DFT results

crystal	symmetry	functional	shear modulus μ [GPa]	elastic modulus (E) [GPa]
lead oxide PbO	Ibam, No. 72	r2SCAN+rVV10	14.9	38